First-principles data

Cu3Ga7S12 in P-4 was studied in a calculation of effective masses (r²SCAN on HSE06+D3's structure, without spin-orbit coupling) (remark: or more), where its largest principal effective mass of holes equals 50 m0.